First-principles data

According to HSE06, CsNdS$_2$ (P6$_3$/mmc, #194) (remark: 4f levels left out) has a calculated E$_g$ of 3.10 eV.

According to r2SCAN, the (112) surface of Nd2Co2Ga (Immm) has a WF of 3.13 eV.

According to r2SCAN, the (11$\bar{2}$0) facet of Li$_2$Sc$_3$Pt$_3$ (P6$_3$/mcm, #193) has a WF of 2.95 eV.

At the r2SCAN level, the (10$\bar{1}$0) facet of SnB$_2$O$_3$F$_2$ (P31m, #157) shows a surface energy γ of 0.46 J/m2.

At the HSE06 level, Cu$_{16}$Cd$_7$ZnSi$_8$S$_{32}$ (Cm, #8) shows a volume of 19.3 A^3/atom.

At the r2SCAN level, Ta$_4$Ga$_2$C (Pbam, #55) shows a bulk modulus of 201 GPa.

At the r2SCAN level, BiInS$_3$ (Cmc2$_1$, #36) shows an electronic dielectric permittivity ε$_{el}$ (r2SCAN meta-GGA) of 8.05.

At the r2SCAN level, the (102) surface of PrPdHg5 (P4/mmm) (remark: perhaps lowered by a distortion) shows a surface energy γ of 0.66 J/m2.